| compound | case | theory | remark | result |
|---|---|---|---|---|
| alpha-cristobalite SiO2 (101) surface, single silanol coverage 4.9 /nm² | reaction O-H* + Hf(MeCp)2Me(OMe) → O-Hf(MeCp)Me(OMe)* + MeCpH (first ligand exchange), 1.63 nm² cell | rev-vdW-DF2//r2SCAN+rVV10 | r2SCAN+rVV10 missed its lab check on barriers | activation barrier (from the adsorbed state) 1.22 eV; transition-state energy (relative to the separated reactants) 0.18 eV; reverse barrier (from the adsorbed products) 0.81 eV; overall barrier (largest rise from any state to a later one, desorption included) 1.22 eV |
| (110) surface of silicon with every outermost atom terminated by a single hydrogen atom | etch step (*Si)(*SiH)2SiH + HBr(g) → (*SiH)2SiHBr + *SiH (HBr breaking the Si-Si back bond), 1.25 nm² cell | HSE06-D3(BJ)//r2SCAN+rVV10 with a ωB97M-V cluster correction | r2SCAN+rVV10 missed its lab check on barriers | activation barrier (from the adsorbed state) 2.36 eV; transition-state energy (relative to the separated reactants) 2.22 eV; reverse barrier 2.73 eV; overall barrier (largest rise from any state to a later one) 2.36 eV |
| Si(001) surface with a 2×1 surface unit cell and Cl termination | reaction Si2H6(g) + Cl* → SiH3* + SiH3Cl(g) (exchange with a surface group; the two bonds swap partners) at a surface Ge atom next to Si, 2.36 nm² cell | ωB97M-V//r2SCAN+rVV10 | not checked against measurements | activation barrier (from the adsorbed state) 2.19 eV; transition-state energy (relative to the separated reactants) 1.91 eV; reverse barrier (from the adsorbed products) 2.75 eV |